crystal	space group	system	theory	remark	result
Re on In's site in free-standing monolayer InSe	-	-	HSE	the defect holds the carrier little better than the perfect sheet does; such values missed their lab check	(2+/+) charge transition level above the VBM -0.19 eV; (2+/+) charge transition level below the CBM 2.46 eV; ε(+2/+1) vs. vacuum -6.62 eV
platinum	Fm3̄m	substitutional V (Pt site) at the 1/2⟨110⟩ dislocation of 60° character, b = 1/2⟨110⟩, line direction ⟨110⟩, slip plane (111), defect spacing of 8.3 Å along the line	r2SCAN on PBEsol geometries	this method missed its lab check in other metals; only the best place tried, as it's hardly bound or is repelled	binding energy to the dislocation (positive = attractive) 0.00 eV
amorphous In-Ga-Zn-O (In:Ga:Zn = 1:3:6)	-	O atom (bonded to 1 In and 2 Ga; to 1 In, 1 Ga and 1 Zn without the defect; 1.63 Å from the defect) at an O vacancy (charge +2; the missing O was bonded to 2 Ga and 1 Zn; nearest metals Ga at 1.8 Å, Zn at 1.9 Å, Ga at 2.7 Å, In at 3.1 Å and Zn at 3.1 Å)	HSE06 on r2SCAN geometries	such values missed their lab check; a learned potential made the glass	oxygen-17 quadrupolar coupling C_Q 5.64 MHz
silicon	Fd3̄m	W_Si at the 90° Shockley partial, Burgers vector 1/6⟨112⟩, line along ⟨110⟩, glide plane (111), core structure: glide set, with the single-period reconstruction, one defect per 15.4 Å of line	r²SCAN	-	nearest-neighbor distance of W at the dislocation core, charge state 0 2.31 Å; net atomic charge of W at the dislocation core from Löwdin population analysis, charge state 0 0.31 e; distance r from the core center, most stable site, charge state 0 1.6 Å; excess Voronoi cell volume in the defect-free core at its preferred segregation site (charge state 0) 1.1 %
short-circuited Mo(110)/wurtzite Al₀.₆₇Sc₀.₃₃N(0001)/Mo(110) capacitor	-	8 cation planes thick, ordered alloy with zigzag chains of the rarer cation, bcc Mo strained to fit the film, single domain, with In in place of all the outermost cations at its top interface, polarized away from the top interface	r2SCAN+rVV10	the same calculation in HSE06 missed its lab check; an interface reacted	electron barrier height for polarization directed away from the interface 1.48 eV; electron injection barrier at the electrode to which the polarization points 1.36 eV; hole barrier height for polarization directed away from the interface 1.72 eV; hole Schottky barrier height with polarization pointing toward the interface 1.83 eV
HfO₂/SiO₂ on a (001)-oriented silicon substrate	-	Hf atom (bonded to 6 O at 1.98 to 2.44 Å; 2.5 Å from the defect's centre; 1.3 Å into the amorphous HfO2 from the SiO2/HfO2 interface nearest the channel's upper face) at an O vacancy (charge 0; 0.1 Å into the amorphous HfO2 from the SiO2/HfO2 interface nearest the channel's upper face) in a stack	HSE06 ΔSCF	atoms' shifts narrowly missed their lab check; one small model of the interface; includes a wider rearrangement of the stack; atoms move off their sites; a final state kept from drawing electrons into an empty level; the frozen core made Hf's shifts 21% too large in test molecules	Hf 4f binding energy shift relative to the average inside the defect-free amorphous HfO₂ 0.30 eV
TiSi₂O₆ in the amorphous state	-	one HCl molecule, energetically preferred site in one glass model, centered 2.96 Å from the nearest atom of the unperturbed network, closest approach H–O at 2.02 Å	r2SCAN+rVV10	not checked against measurements; a learned potential made the glass; for the intact gas, which may also react with the glass	E(host + dissolved gas) − E(host) − E(free gas) -0.46 eV; zero-point correction to the dissolution energy 0.05 eV
SiH₃N(CH₃)₂(ads) → SiH₂N(CH₃)₂(ads) + H(ads) on Si-terminated NbSi₂(101̄2), CH₃-precovered at 7.8 nm⁻²	-	A = 1.53 nm²	RPBE//rev-vdW-DF2	the surface itself rearranges; may include a further rebuilding of the surface; getting through the layer probably has a higher barrier	E_TS − E_IS, with the adsorbed reactant as initial state 1.34 eV; transition-state energy relative to the gas-phase reactant 1.43 eV
a single Mn adatom on bare GaN(10-10)	-	-	transition-state theory on HSE06//r2SCAN+rVV10	the same calculation in r2SCAN+rVV10 missed its lab check on barriers; the adatom is metastable, as it's lower once it enters or rearranges the surface; the prefactor is assumed, and may be tenfold off	hopping rate per path in the second easiest direction at 25 °C 1e-10 s⁻¹; hopping rate per path in the second easiest direction at 100 °C 4.8e-06 s⁻¹; hopping rate per path in the second easiest direction at 250 °C 1.1 s⁻¹; hopping rate per path in the second easiest direction at 400 °C 1100 s⁻¹
the reaction H2* → 2 H* on Mo(321) precovered with 6.3 I per nm²	-	1.11 nm² cell	r2SCAN+rVV10//rev-vdW-DF2	the same calculation in rev-vdW-DF2 missed its lab check on clean surfaces' barriers; getting through the layer probably has a higher barrier; the saddle is mainly another motion than the bond's breaking; it binds differently on the clean surface; the top lies below the separated reactants or products	change in transition-state energy from the clean surface, with both energies relative to the gas 0.44 eV
hydroxyl-covered α-Al₂O₃(0001) bearing 5.1 bridging and 5.1 terminal OH per nm²	-	O atom (bonded to H and C, and to Al of the surface; donating an H bond to O) of intact adsorbed MeOH, adsorbed at a surface density of 0.73 × 10¹⁴ per cm²	r2SCAN+rVV10	a bond of the surface opens	bond distance R(O–H) 0.99 Å; bond distance R(O–C) 1.45 Å; d(O–Al_surf) 1.97 Å; donated H-bond length (H···O) 1.96 Å; height relative to the topmost heavy atom of the surface before adsorption -0.2 Å
AlN, layered hexagonal, buckling suppressed by constraint, cation-site dopants Ca (16.7%) and Ti (16.7%)	-	Al₃₂Ca₈Ti₈N₄₈ SQS supercell, one configuration, coherent with wurtzite (0001) at +3% biaxial strain	r²SCAN	the same calculation in HSE06 missed its lab check	theoretical band gap (counting any defect levels) 0.70 eV
Pca2₁ HfO₂:C (3.12% anion-site substitution, 3.12% of O sites vacant for charge compensation)	-	supercell of Hf₃₂C₂O₆₀, σ_ij = 0 for all components	GGA-PBEsol	not checked against measurements	bulk modulus K (VRH) 217 GPa; shear modulus (Voigt–Reuss–Hill average) 105 GPa
isolated Hf adatom on the bare TiC(100) surface	-	-	rev-vdW-DF2	the same calculation in r2SCAN+rVV10 missed its lab check on metal adatoms	ΔE_ads from the free atom (negative = exothermic) -4.787 eV
gold	Fm3̄m	free-standing (111) slab, 1.19 nm thick,, slab of 5 atomic layers, ordered F adlayer (6.8 atoms/nm²) on the top surface	PBEsol on rescaled r2SCAN geometries	not checked against measurements	[E(slab + n F) − E(slab) − (n/2) E(F₂)]/n without ZPE -1.62 eV
adsorbate-free W (110) facet	-	surface W atom (bonded to 10 W, and to O and C of the adsorbate; 0.1 Å above the adsorbate-free surface's top heavy atom; one of 2 alike) beside intact adsorbed tricarbonyl(1,3-cyclohexadiene)ruthenium, adsorbed at a surface density of 0.88 × 10¹⁴ per cm²	r2SCAN ΔSCF on r2SCAN+rVV10 geometries	its lab check passed, but had no case like this; partly dissociated, with a bond stretched by over 18%	binding energy of the W 4f7/2 photoemission line (zero at the Fermi level, calibrated using one measured line) 31.59 eV; tungsten 4f7/2 core-electron binding energy shift (ΔCEBE) from the same level in the substrate 0.20 eV; W 4f7/2 CLS in the initial-state approximation, relative to the substrate peak 0.32 eV; final-state relaxation term in BE(W 4f7/2) − BE(substrate W 4f7/2) -0.12 eV